Computed values

compound, space group, case, experiment, functional, remark, result
Sc4Ru3Fe, I4/mmm, "(100) surface, 6.7 Å film", -, HSE06 hybrid DFT, -, electron work function 4.05 eV
NbPt4Pd2, C2/m, "(100) surface, 8.7 Å film", -, r2SCAN meta-GGA, -, D(E) averaged from about 0.2 eV below to about 0.2 eV above E_F 0.796 states/eV per atom
orthorhombic Ti3Cr2N5 (001) surface, Immm, 14.6 Å thick layer, -, MS-PBEl, -, electron work function 3.07 eV
orthorhombic V3Ru5 (100) surface, Pbam, 10.4 Å thick layer, -, r2SCAN meta-GGA, -, average nearest-neighbor distance 2.421 Å; separation of the film's two opposite outermost atomic planes 9.287 Å; shortest nearest-neighbor distance 2.274 Å
monoclinic CsRbAg2HfSe4, P2, "neutral hafnium antisite on the silver site (site 2 of 2), 36-atom supercell, elemental reference states", -, r2SCAN+D3(BJ), doubtful: it includes the strain energy of another functional's geometry, defect formation energy 0.71 eV
SnGe3, C2, "neutral Ge vacancy (site 3 of 5), 36-atom cell", -, DFT (PBEsol), doubtful: it relaxed to a cell whose proportions differ from the given one's by over 8%, D(E) averaged from about 0.4 eV below to about 0.4 eV above E_F 0.230 states/eV per atom
cubic HfAuCuZn (110) surface, F-43m, 4.5 Å thick layer, -, MVS, -, electron work function 4.32 eV
orthorhombic Sr3As2 (strontium arsenide), Immm, "(010) facet, 8.9 Å thick layer", -, TM, doubtful: it includes the strain energy of another functional's geometry, surface energy σ 0.48 J/m2
trigonal Zr2Pd3NiAl2, P3m1, -, -, EAM (force field), -, C11 124.4 GPa; C12 124.9 GPa; C13 94.11 GPa; C33 201.9 GPa; C44 24.36 GPa
Pd2CuIn, P3m1, "Li substituting for Pd (next to 3 In and 9 Pd), 12.5% Li", -, SOGGA, -, D(E) averaged from about 0.4 eV below to about 0.4 eV above E_F 0.521 states/eV per atom
tetragonal Ca4PbTe5 (110) surface, I4/mmm, 9.5 Å thick layer, -, vdW-DF3-opt2, -, EA 3.50 eV
tetragonal Sc5GeTe4, I4/m, -, -, DFT (PBEsol), -, mean atomic volume 23.7 Å^3/atom
monoclinic RbHgF2Br (010) surface, P21/m, 9.7 Å thick layer, -, HSE12s, -, ionization energy 7.35 eV
hexagonal Hf2S (dihafnium sulfide), P63/mmc, "substitutional manganese on the hafnium site, substituted fraction x = 1/16", -, r2SCAN+rVV10, -, D(E) averaged from about 0.4 eV below to about 0.4 eV above E_F 0.328 states/eV per atom; electron spin polarization in an energy window around E_F 3.22 %; net spin magnetisation per cell 4.48 μB; largest local spin magnetic moment μ_spin 4.125 μB
monoclinic HCrO2, Cc, -, -, vdW-DF-C09, -, largest local spin magnetic moment μ_spin 2.680 μB
hexagonal Nb5Pt3O, P63/mcm, -, -, LAK, -, D(E) averaged from about 0.4 eV below to about 0.4 eV above E_F 0.675 states/eV per atom
monoclinic In2GaS4, P21/m, -, -, rev-vdW-DF2, -, mean atomic volume 21.3 Å^3/atom
Cd4HgS4Te, Cm, "(010) surface, 4.2 Å film", -, DFT-LDA, -, EA 3.86 eV
V3Te2, I4/mmm, -, -, PBEsol+DMFT, -, maximum PM-phase persistent d-shell moment 0.227 μB; instantaneous d-shell moment (maximum over sites) 1.938 μB
beta-gallium(II) sulfide, -, "substitutional zirconium on the gallium site, substituted fraction x = 1/16", undoped GaS (P63/mmc): band gap 2.5 eV, B3PW91, -, calculated widest band gap in the vicinity of the Fermi level 1.446 eV; calculated energy of the lowest unoccupied state relative to the highest occupied state 0.000 eV; net spin magnetisation per cell 1 μB; largest local spin magnetic moment μ_spin 0.519 μB
TiSi2-type RuAl2 (100) surface, -, 3.5 Å thick layer, -, HLE16, doubtful, electron work function 4.55 eV
Pt2AuZn3, P4/mmm, -, -, DFT (PBEsol), -, minimum optical phonon frequency ω_min at the Γ point (imaginary modes negative) 48.01 1/cm
monoclinic FeCo8Ni, Pm, "substitutional silver on the iron site, substituted fraction x = 1/4", -, DFT (PBEsol), -, D(E) averaged from about 0.4 eV below to about 0.4 eV above E_F 1.038 states/eV per atom; electron spin polarization in an energy window around E_F -46.03 %; net spin magnetisation per cell 60.58 μB; largest local spin magnetic moment μ_spin 2.453 μB
orthorhombic BeHgZnS3 (100) surface, Imm2, 3.7 Å thick layer, -, PET-OMAD-S (machine-learned potential), -, surface energy σ 0.33 J/m2